DFT results

According to BEEF-vdW, Mo₂Ti₃Hf₂N₇ (space group R3m) (remark: doubtful: it includes the strain energy of another functional's geometry) has a formation energy per atom of -1.2 eV/atom.

According to PET-MAD-S 1.6+D3(BJ) (machine-learned potential), LiBaTeF (space group P4/nmm) has an average volume per atom of 24 A^3/atom.